Calculated properties

wurtzite GaN, Mn_Ga center, charge q = 0, electron spin 2, symmetry ≈ C_3v / PBEsol on HSE06 geometries / total gallium spin population: 0.16 electrons / total manganese spin population: 3.54 electrons / total nitrogen spin population: 0.31 electrons
amorphous In-Ga-Zn oxide (In:Ga:Zn = 10:1:1), O atom (bonded to 4 In; 2.78 Å from the defect) at an O vacancy (charge 0; the missing O was bonded to 3 In; nearest metals In at 1.9 Å, In at 2.0 Å, In at 2.3 Å, In at 3.5 Å and In at 3.8 Å) / HSE06 on r²SCAN geometries (remark: such values missed their lab check; a learned potential made the glass; it may ionize in a larger cell) / NQCC C_Q for ¹⁷O: -2.28 MHz
twin boundary on the (40-41) plane of WC-type MoP / LAK + Landauer transport (remark: the same calculation in r2SCAN missed its lab check on pure metals' clean boundaries) / specific resistance: 3.83 fΩ m² / 1 − T̄ (T̄ = mean electron transmission probability): 69.4 % / ballistic Landauer conductance per unit area: 0.1815 ×10¹⁵ S/m²
silicon (001)-2x1 passivated with hydrogen except at the sites involved, reaction GeH3C4H9(g) → GeH2C4H9* + H* (dissociative adsorption) at the two atoms of one dimer (bare Si and bare Si), 2.36 nm² supercell / r²SCAN+rVV10 (remark: its k-points omit Γ, so the gap may be too wide) / E_HOMO − E_vac of the slab before the reaction step: -5.15 eV / E_LUMO of the slab vs. vacuum (before the step): -3.98 eV
ZnInGaO4 (R3m), Fe on Zn's site, ordered model, charge +2, 4 unpaired electrons / PBEsol (partly with r²SCAN force constants) + T-matrix (remark: not checked against measurements; the defect's scattering is probably a little low; a weak resonance can come from the cell's size; leaves out scattering by the defect's spin or reorientation; the real, disordered material conducts heat much less well) / ν_res for phonon scattering: 2.0 THz
reaction Ir(CH2CHCHCH2)(Cp)* + O* → Ir(CH2CHCHCH2)* + cyclo[CH(O)CHCHCHCH]* on Ir(211) / RPBE//rev-vdW-DF2 (remark: this method puts whole depositions too far uphill) / ΔE of reaction with adsorbates at infinite separation: -1.24 eV
alpha-quartz O2Si (P3_221), Ga_Si center, charge 0, spin 1/2, about C1 symmetry, nucleus: Si with 4 O at 1.60 to 1.63 Å, 3.53 Å from the atom with the most spin / PBEsol on HSE06 geometries (remark: HSE06, which gave the structure, may spread the hole too far; the isotropic part lacks core polarization) / ²⁹Si isotropic hyperfine coupling constant: 3.23 MHz / anisotropic ²⁹Si hyperfine constant b (A∥ = a + 2b): -0.39 MHz
β-N4Si3, Cr_Si center, charge -2, spin 2, about Cs symmetry, nucleus: Si with 4 N at 1.64 to 1.76 Å, 2.93 Å from the atom with the most spin, mean of 2 alike / PBEsol on HSE06 geometries (remark: the isotropic part lacks core polarization) / ²⁹Si isotropic hyperfine coupling constant: -8.46 MHz / anisotropic ²⁹Si hyperfine constant b (A∥ = a + 2b): -0.54 MHz
rutile TiO2 with 1 Al_Ti and 1 Li_i per 16-f.u. cell, lowest-energy configuration found, relaxed at zero stress, space group Cm, ideal rutile axes a ≤ b, single domain, clamped, 0 K / DFT (LDA) (remark: the same calculation in r2SCAN+rVV10 missed its lab check; the rutile cell can't hold a distortion that may lower it; undoped rutile TiO2 comes out much too soft) / large-signal ε_r (E ∥ c, ±1 MV/cm): 133 / induced polarization along c at 1 MV/cm: 11.67 μC/cm² / energy storage density at 1 MV/cm along c: 5.75 J/cm³
hexafluoroacetylacetone (enol) adsorbed on 4H-SiC(0001), with one H on each top Si atom, coverage 1.02 per nm², intact / r²SCAN+rVV10 / net Bader charge of the adsorbate: -0.04 e / ΔE_vac on adsorption: 0.05 eV
amorphous HfO2 with 6.7 OH per nm², intact adsorbed tBuCOOH, coverage 0.84 per nm² / r²SCAN on r²SCAN+rVV10 geometries (remark: one small patch, and a learned potential made the glass; at best metastable, as a reacted form is lower) / E_vac(with adsorbate) − E_vac(without adsorbate): -0.27 eV
wurtzite Al0.75Sc0.25N with Zr on 6.25% of the cation sites and compensating vacancies on 2.08% of the cation sites, (0001) film at +3% biaxial strain, one quasi-random Al32Sc12Zr3N48 cell, single domain / r²SCAN+rVV10 (remark: not checked against measurements) / piezoelectric coefficient e31: -0.66 C/m² / piezoelectric coefficient e15: -0.02 C/m² / e31,f: -30.34 C/m²
Mo2C (Pbcn), dissolved W, rich limits set by the pure elements or spontaneous vacancies, ignoring other compounds / optB86b-vdW on r²SCAN geometries (remark: the same calculation in r2SCAN missed its lab check) / activation energy for Mo-vacancy-mediated diffusion at equilibrium under Mo-rich conditions, referenced to the most stable site: 5.43 eV / Q (V_Mo mechanism, equilibrium, C-rich, from the most stable site): 5.15 eV
Ce-doped tetragonal ZrO2 (P42/nmc) with 6.25% of the cation sites substituted, ε_xx = ε_yy = -1% referred to the polar phase's (111) plane, this phase's own lowest-energy orientation, one SQS realization, Zr30Ce2O64 / r²SCAN+rVV10 (remark: this method missed its lab check) / mean static dielectric constant at fixed strain: 48.0 / static relative permittivity perpendicular to the film plane, strain held fixed, 4-fold axis inclined about 55° to the normal: 59.8 / smallest principal component of the clamped static dielectric tensor: 19.5 / intermediate principal clamped static permittivity ε^S: 46.6 / largest principal static dielectric constant at fixed strain: 78.0
the reaction Al(CH3)I2* → AlI2* + CH3* on Mo(321) / harmonic transition-state theory on optB88-vdW//rev-vdW-DF2 (remark: the same calculation in rev-vdW-DF2 missed its lab check on barriers; a bond is so stretched that an adsorbate may be little more than its pieces; only an estimate, as no saddle converged; a reactant or product has no intact minimum) / lg(k_rev/s⁻¹) at 300 °C, site-normalised, unit coverages: 5.3
cubic BP, Y_B center, charge state 0, optimized geometry with off-center Y / PBEsol (partly with r²SCAN force constants) + T-matrix (remark: not checked against measurements; from a small supercell, whose images affect the defect strongly) / ν_res for phonon scattering: 2.2 THz
Sc,Ta-codoped polar orthorhombic HfO2 (Pca2₁) with 12.5% Sc and 12.5% Ta on the cation sites, fully relaxed, one Hf24Sc4Ta4O64 SQS, uniform switching through the tetragonal P4_2/nmc structure / DFT-r2SCAN (remark: not checked against measurements; the tetragonal structure is distorted) / ferroelectric switching barrier: 79.3 meV per formula unit / end-point energy difference of the switching path (final minus initial) at fixed dopant arrangement: -0.4 meV per formula unit / spontaneous polarization P_s (half the switched charge along c): 52.5 μC/cm²
amorphous Al2O3 with 7.2 OH per nm², W(CO)6 adsorbed on a full inhibitor layer of (dimethylamino)trimethylsilane (bound by SiMe3(NMe2) + H* → SiC3H9* + C2H7N; 2.7 per nm²), 1.11 nm² cell / r²SCAN+rVV10 (remark: one patch of a glass that a learned potential made; the slab has a lower form) / closest approach of the molecule's O to any surface H atom: 2.21 Å / z(W, precursor) − z(top heavy atom, undisturbed layer): 1.4 Å / net Bader charge on the adsorbed molecule: -0.03 e
Si3Ge (P-4m2) with B on 4.17% of the Si sites (1.5×10²¹ cm⁻³), ordered alloy, periodic array of neutral dopants, site beside 4 Si, at the undoped r2SCAN lattice, site symmetry -42m, no spin-orbit coupling / DFT-r2SCAN (remark: not checked against measurements; another form is close in energy, and other methods may prefer it) / zone-folding-corrected Fermi velocity ratio v_F(doped)/v_F(undoped band): 0.99 / fraction of spectral weight remaining in the unfolded band at the Fermi surface (FS): 99 % / B character of the band at the Fermi surface: 3.4 % / projection of the pristine host band onto the atom the dopant replaces, at the Fermi surface: 2.7 %
bare Ge(100), with buckled dimers (p(2×2)), Cl atom (in ClH2Si; bonded to Si) of reacted SiH2Cl2 (split into ClH2Si (on Ge) and Cl (on Ge)), coverage 0.78 per nm² / r²SCAN ΔSCF on r²SCAN+rVV10 geometries (remark: its lab check passed, but had no case like this; other products may be lower) / Cl 2p3/2 binding energy (referenced to the vacuum level of the adsorbate-free surface, calibrated to one measured line): 204.39 eV
wurtzite-structure AlN with 20.8% of its cation sites occupied by Sc, zero pressure, one Al38Sc10N48 SQS, single-domain state / DFT-PBEsol / elastic modulus C11: 321 GPa / elastic modulus C12: 143 GPa / elastic modulus C13: 125 GPa / elastic modulus C33: 247 GPa / elastic modulus C44: 99 GPa
clean ruthenium (0001) surface, ordered monolayer of the sulfonic acid C12H26O3S (R-SO3H → RSO3* + ½ H2, R = dodecyl), areal density 3.17 nm⁻², 1-molecule supercell / optB88-vdW on rev-vdW-DF2 geometries (remark: this kind of calculation missed its lab check; such changes were mostly too negative; noisy by about 0.05 eV) / WF shift vs. uncoated substrate: -2.45 eV
amorphous In-Ga-Zn-O (In:Ga:Zn = 2:2:1), O atom (bonded to 1 In, 2 Ga and 1 Zn; 3.24 Å from the defect) at interstitial H (charge -1; as H on metal; nearest metals In at 1.9 Å, In at 2.0 Å, In at 2.8 Å, In at 3.1 Å and In at 3.4 Å) / DFT-r2SCAN (remark: not checked against measurements; a learned potential made the glass; usually not the lowest form at this charge; without the cell's charged background, about 0.2 eV higher per unit of positive charge; with the core hole its sign may differ) / initial-state O 1s core-level binding energy shift relative to the O average in the defect-free film: 0.25 eV / initial-state ΔBE(O 1s) vs. the same atom without the defect: 0.00 eV
amorphous MgAl2O4, reaction Al-O + H2O → Al-OH + H-O of one molecule with one Al-O bond, at one 1.83 Å bond picked for a low transition state, with the attacked Al bonded to 4 O, and the leaving O to 3 Al at angles of 112° and 131° to the bond / transition-state theory on r²SCAN+rVV10 (remark: not checked against measurements; a learned potential made the glass; other bonds change too; the search is unsure in glasses with a metal; includes a lasting rearrangement of the glass; no tunnelling or back reaction) / log₁₀ of the pseudo-first-order rate constant per bond in s⁻¹, in equilibrium with gas at 1 bar and 400 °C: 4.9 / log₁₀ of the pseudo-first-order rate constant per bond in s⁻¹, in equilibrium with gas at 1 bar and 900 °C: 4.7
gas-phase reaction e + ReO2Cl → ReO2 + Cl⁺ + 2e / ωB97M-V//ωB97X-D3(BJ) (remark: not checked against measurements) / thermochemical threshold at 0 K: 17.77 eV
H-covered Si0.25Ge0.75(001)-2×1, coherently strained to Si (−3.0% in-plane strain), reaction H* + H* → H2(g) (recombinative desorption) at the two atoms of one dimer (Si-H and Si-H), 2.36 nm² surface cell / transition-state theory on r²SCAN+rVV10 (remark: this method missed its lab check on barriers; one random arrangement of the alloy) / log₁₀ of the first-order rate constant for barrier crossing at 300 °C, in s⁻¹: -9.4 / log₁₀ of the first-order rate constant for barrier crossing at 400 °C, in s⁻¹: -6.0 / log₁₀ of the first-order rate constant for barrier crossing at 500 °C, in s⁻¹: -3.5
freestanding MoSi2N4 monolayer with one Si vacancy / DFT-HSE06 (remark: the spin is unsure; such sites, shapes and spins missed their lab check) / total spin moment, charge state 0: 2 Bohr magnetons / total spin moment, charge state -2: 0.0 Bohr magnetons